r2SCAN+rVV10 run on rhombohedral Sr₂LaN₂ (space group R3̄m) finished: absorption of a small sphere in water (400 to 700 nm) = 13 μm²/μm³, absorption of a small sphere in water (700 to 1350 nm) = 4.4 μm²/μm³
r2SCAN shifted to the HSE06 gap run on orthorhombic CsBeCrS₃ (space group Cmcm) finished: calculated onset above band gap = 0.04 eV, onset of direct absorption at 10 per μm = 2.54 eV, direct absorption at 589 nm = 0.00 per μm, efficiency of an ideal solar cell 0.5 μm thick by direct absorption = 13.3 %